{"formula": "amorphous In-Ga-Zn oxide (In:Ga:Zn = 1:3:6)", "case": "Zn atom (neighbours O at 1.92, 1.95 and 2.02 Å; H at 1.65 Å; nearest metal Zn at 2.99 Å; 1.65 Å from the defect) at an O vacancy holding one H (charge -1; as H on metal; the missing O was bonded to 1 In, 2 Ga and 1 Zn; nearest metals Ga at 1.7 Å, Ga at 1.7 Å, Zn at 1.9 Å, In at 2.6 Å and Ga at 3.2 Å)", "xc": "LAK on r²SCAN geometries", "remark": "such values missed their lab check; a learned potential made the glass; metals trap two of the electrons, and in HSE06 such forms are almost never as stable as charge +1; the sign means little, as η is near 1", "quadrupole coupling C_Q of ⁶⁷Zn [MHz]": 14.2, "field-gradient asymmetry η": 0.91}
{"formula": "a free-standing (110) film of 2 cation layers cut from tetragonal (P42/nmc) Hf0.5Zr0.5O2", "case": "indexed on a 3.6 × 3.6 × 5.2 Å cell, Hf and Zr in alternate planes, with 2 × (O replaced by 2 F) on each face per 26 Å² cell", "xc": "r²SCAN+rVV10", "remark": "not checked against measurements; the film left that phase as it relaxed, and what it became depends on the search", "spacing between cation layers 1 and 2 (counted from the surface, mean of both faces) [Å]": 2.818}
{"formula": "gas-phase dissociation InCl3(py)⁺ → InCl2(py)⁺ + Cl", "case": "py: pyridine", "xc": "ωB97M-V//ωB97X-D3(BJ)", "remark": "not checked against measurements", "dissociation energy at 0 K [eV]": 0.79}
{"formula": "Si0.5Ge0.5(100)-(2×1), with one H on each dimer atom", "case": "band of the Si-H stretch of SiH bonded to Ge and two Si (mixed with the Si-H stretch of SiH bonded to two Ge and Si; one mode per cell), 1.2 nm² cell", "xc": "DFT-PBEsol", "remark": "not checked against measurements; one random arrangement of the alloy", "infrared intensity (per cell, field normal to the surface) [km/mol]": 3.3}
{"formula": "amorphous In-Ga oxide (In:Ga = 3:1)", "case": "Ga atom (neighbours O at 1.87, 1.91, 1.95, 1.95 and 2.04 Å; nearest metal In at 2.99 Å; 2.52 Å from the defect) at interstitial H (charge +1; as a hydroxyl; nearest metals Ga at 2.4 Å, In at 2.5 Å, Ga at 2.5 Å, In at 2.6 Å and In at 3.3 Å)", "xc": "DFT-r2SCAN", "remark": "not checked against measurements; a learned potential made the glass; without the cell's charged background, about 0.2 eV higher per unit of positive charge; with the core hole its sign may differ", "initial-state Ga 1s binding-energy shift (relative to its element's mean in the defect-free film) [eV]": -0.03, "initial-state Ga 1s binding-energy shift (relative to the same atom without the defect) [eV]": 0.29}
{"formula": "unimolecular decomposition of TiHF(g) to TiH(g) and F(g)", "xc": "r²SCAN-D4//ωB97X-D3(BJ)", "remark": "not checked against measurements", "bond dissociation energy at 0 K [eV]": 6.32}
{"formula": "FSG dielectric (SiOF) with [F] = 7 at.% (Si36F8O68)", "case": "reaction Si-O + HCl → Si-Cl + H-O of one molecule with one Si-O bond, one representative site, d(Si–O) = 1.6 Å, ∠Si–O–Si = 136°, attacked Si bound to 3 O + 1 F, leaving O to 2 Si", "xc": "r²SCAN+rVV10", "remark": "the glass is a bond-switching model; the highest of 2 saddles", "zero-point correction to the transition-state energy (relative to the free gas and the empty glass) [eV]": 0.08}
{"formula": "amorphous In-Ga-Zn oxide (In:Ga:Zn = 2:1:3)", "case": "O atom (bonded to 2 In and 1 Ga; 3.24 Å from the defect) at an O vacancy holding one H (charge -1; as H on metal; the missing O was bonded to 1 In, 2 Ga and 1 Zn; nearest metals Ga at 1.3 Å, In at 1.7 Å, Zn at 2.7 Å, Ga at 3.1 Å and Zn at 3.3 Å)", "xc": "DFT-r2SCAN", "remark": "not checked against measurements; a learned potential made the glass; metals trap two of the electrons, and in HSE06 such forms are almost never as stable as charge +1; without the cell's charged background, about 0.2 eV higher per unit of positive charge; with the core hole its sign may differ", "initial-state O 1s binding-energy shift (relative to its element's mean in the defect-free film) [eV]": 0.29, "initial-state O 1s binding-energy shift (relative to the same atom without the defect) [eV]": -0.19}